Q: What does r2SCAN give for vacancy-mediated Co diffusion in cubic Ni3Si in Pm-3m, #221 (on Ni's site, paired with a vacancy of Ni)?
A: The net Bader charge of the Co atom in the transition state is 0.03 e, the Co magnetic moment at the saddle point is 1.31 Bohr magnetons, the defect relaxation volume in the saddle-point configuration is -0.8 Å^3, the minimum Co-Ni distance at the transition state is 2.39 angstrom and the minimum Co-Si distance at the transition state is 2.45 angstrom.

Q: What does r2SCAN give for an extra Co atom in amorphous SnO2 (charge +3, mean over cells) (remark: a learned potential made the glass)?
A: The QTAIM charge of Co at the start of migration is 1.59 e, the total magnetisation at the starting point of the migration path is 3 Bohr magnetons, the dNN(Co) in the initial state of migration is 1.84 angstrom and the initial-state strain energy of the glass matrix for migration is 3.53 eV.

Q: What does r2SCAN on r2SCAN+rVV10 geometries give for a Co atom (in a molecule with no bond to the surface; bonded to 5 C and Co; one of 2 alike) of intact adsorbed dicobalt hexacarbonyl tert-butylacetylene on (101) surface of α-cristobalite SiO2 with a single-silanol density of 4.9 nm⁻² (coverage 0.61 per nm²)?
A: The ground-state partial charge on Co from Bader analysis is 0.55 e, the final-state Bader charge of Co, including the core-hole charge is 0.39 e and the Bader electrons gained by the adsorbate upon core-hole creation (overestimates the charge transfer) is 0.04.

Task: estimate the r2SCAN result for interstitial Co (Co_i) diffusion in orthorhombic RhSi in Pnma, #62 (axes b < a < c).
Answer: net Bader charge of the Co atom in the transition state -0.08 e, Co magnetic moment at the saddle point 1.56 Bohr magnetons, defect relaxation volume in the saddle-point configuration 14.3 Å^3, minimum Co-Si distance at the transition state 2.20 angstrom and minimum Co-Rh distance at the transition state 2.39 angstrom

Task: estimate the r2SCAN on r2SCAN+rVV10 geometries result for a surface Co atom (bonded to 7 Si, and to I of the adsorbate; 0.5 Å below the adsorbate-free surface's top heavy atom; one of 3 alike) beside reacted SiI4 (split into I2Si (on Co and Si) and 2 × I (on Co and Si)) on bare CoSi2(111) slab whose topmost trilayer is Si–Co–Si (coverage 0.91 per nm²) (remark: other products may be lower).
Answer: ground-state partial charge on Co from Bader analysis -0.90 e, final-state Bader charge of Co, including the core-hole charge -0.64 e and range (max − min) of Co 2p3/2 shifts over like atoms in the initial-state approximation 0.14 eV

Task: estimate the r2SCAN on r2SCAN+rVV10 geometries result for a surface Co atom (bonded to 9 Co, and to Hf of the adsorbate; 0.2 Å below the adsorbate-free surface's top heavy atom) beside intact adsorbed HfBr4 on adsorbate-free Co(0001) (coverage 1.19 per nm²).
Answer: ground-state partial charge on Co from Bader analysis -0.46 e, final-state Bader charge of Co, including the core-hole charge -0.48 e, ground-state spin moment localized on Co 1.32 Bohr magnetons and on-site spin magnetic moment μs of Co (XPS final state, with core hole) 0.20 Bohr magnetons

Task: estimate the r2SCAN result for an Co atom dissolved interstitially in amorphous MgAl2O4 (charge 0, mean over cells) (remark: a learned potential made the glass).
Answer: QTAIM charge of Co at the start of migration 0.12 e, total magnetisation at the starting point of the migration path 2 Bohr magnetons, dNN(Co) in the initial state of migration 2.01 angstrom and initial-state strain energy of the glass matrix for migration 1.18 eV